Cu3Mo2O9 (space group Pnma) | r²SCAN+U+rVV10 | modulus of rigidity (G) 29 GPa | Young's modulus 75 GPa
MnNi4 (space group Cmmm), (001) slab | r2SCAN meta-GGA | surface energy per unit area 2.49 J m-2
Fe5Al6 (space group Immm) | r2SCAN meta-GGA | formation energy per atom -0.20 eV per atom
Bi2CoFeO6 (space group P4mm), (103) slab | r2SCAN meta-GGA | surface energy per unit area 0.90 J m-2